First-principles data

rev-vdW-DF2//r2SCAN+rVV10 predicts that the etch step *Nb + *Cl → NbCl(g) (the Nb is an adatom, and takes Cl from the terrace) on (110) surface of niobium carrying 0.8 Cl per nm² on the terrace (1.23 nm² supercell) (remark: not checked against measurements; its electronic state is in doubt; the open-shell product is less sure; the saddle may be that of another motion) has a largest cumulative energy rise from any state to a later one on the reaction and desorption pathway of 6.03 eV. RPBE//r2SCAN+rVV10 gives the ligand transfer F* + BCl3 → Cl* + BFCl2, which hands Cl to a top Zn atom (originally bonded to 4 F and 1 O) on fluorinated hexagonal wurtzite (P6_3mc) ZnO(10-10) with 11.9 F/nm² (1.34 nm² supercell) (remark: r2SCAN+rVV10 missed its lab check on barriers; a higher saddle may lie on the way; no saddle was found; the surface is metastable, as it has a lower form) a largest cumulative energy rise from any state to a later one on the reaction and desorption pathway of 0.22 eV.